Computed values

Au2(SO4)3 (No. 2) / r2SCAN+rVV10 / magnetization M 0.00 μ_B/atom
ordered MgAuIn0.5Ga0.5 (No. 115) / r2SCAN / magnetization M 0.00 μ_B/atom
SrMo2P2 (I4/mmm) / r2SCAN / magnetization M 0.00 μ_B/atom
NaAgO2 (No. 12) / HSE06 / magnetization M 0.00 μ_B/atom
CsYTe2 (No. 166) / r2SCAN+rVV10 / magnetization M 0.00 μ_B/atom
TaRhPt2 (No. 59) / PBE / magnetization M 0.00 μ_B/atom
Ba2HfGeO6 (No. 225) / r2SCAN / magnetization M 0.00 μ_B/atom
Mg2HgGa (No. 225) / PBEsol / magnetization M 0.00 μ_B/atom
ZrTi2Os3 (No. 123) / r2SCAN / magnetization M 0.00 μ_B/atom
NbS (No. 187) / r2SCAN / magnetization M 0.00 μ_B/atom
Bi2ZrS5 (C2/m) / r2SCAN+rVV10 / magnetization M 0.00 μ_B/atom
AgCuI2 (No. 122) / r2SCAN+rVV10 / magnetization M 0.00 μ_B/atom
ordered K0.5Na0.5BiS2 (No. 12) / r2SCAN / magnetization M 0.00 μ_B/atom
Ca2NF (No. 166) / r2SCAN+rVV10 / magnetization M 0.00 μ_B/atom
Li2Ag5F (No. 166) / r2SCAN+rVV10 / magnetization M 0.00 μ_B/atom
CsSnTaS5 (P1) / r2SCAN+rVV10 / magnetization M 0.00 μ_B/atom